Compound & Space group & Case & Method & Remark & Magnetic moment [μ_B/atom] \\
\hline
MgMnBi$_2$S$_4$Cl$_2$ & C2/m & - & N12-SX & not the ground state & 0.50 \\
CaMn4Ge6 & I-42m & (001) surface, 8.7 Å film & HSE06 & - & 1.13 \\
Cu$_4$MnTe$_4$ & I-42m & - & PBEsol & - & 0.35 \\
Ti5TaCo6 & - & (010) film, about 12 Å thick ({110} on the underlying cubic axes), with Ni for the outermost Co & PBEsol & - & 0.03 \\
Mn3Co & P4/mmm & (110) surface, 3.9 Å film & HSE12 & - & 3.62 \\
CoPd3 & R-3m & (11-20) surface, 5.4 Å film & PBEsol & - & 0.76 \\
triiron aluminide(100) slab & I4/mmm & film 10.0 angstroms in thickness & GAM & - & 1.87 \\
Pt4Ni4Ga & I4/mmm & - & LDA & - & 0.00 \\